{"formula": "(AsCl3)(AsF3)", "sg": "P-1", "xc": "r2SCAN+rVV10", "magnetic moment per atom [μB per atom]": 0.00}
{"formula": "BaAl2Se4", "sg": "P4/nbm", "xc": "HSEsol", "magnetic moment per atom [μB per atom]": 0.00}
{"formula": "TlAgI2", "sg": "I4/mcm", "xc": "HSE06", "calculated energy gap [eV]": 2.02}
{"formula": "Tl2HgTe4", "sg": "I-42d", "case": "spin polarization neglected", "xc": "r2SCAN+rVV10", "average volume per atom [Å³/atom]": 33.9}
{"formula": "Sr3WN4", "sg": "P-421c", "xc": "PBE", "magnetic moment per atom [μB per atom]": 0.00}
{"formula": "Ni9H", "sg": "P-3m1", "xc": "r2SCAN", "remark": "the magnetic order is undecided", "magnetic moment per atom [μB per atom]": 0.59}
{"formula": "SrPb4S5", "sg": "R-3m", "xc": "HSE06", "calculated direct band gap [eV]": 1.26}
{"formula": "Na2SrAsH", "sg": "P4/mbm", "xc": "HSE06", "calculated direct band gap [eV]": 1.05, "volumetric mass density [g/cm³]": 3.20, "decomposition energy ΔEd (compound minus competing phases) [meV/atom]": 33}